Calculated properties

HISS predicts that an O vacancy with added H and NH2 near the interface of SiO2 on Si(001) (model 2) (0.8 Å into the Si from interface 1) (remark: one site in one model; a lower structure may be missing; not checked against measurements) has a passivation reaction energy (negative if exothermic) exchanging atoms with H2 molecules and N2 molecules (Fermi level at mid-gap of Si) of -0.95 eV and a passivation reaction energy (negative if exothermic) from NH3 (Fermi level at mid-gap of Si) of 0.27 eV.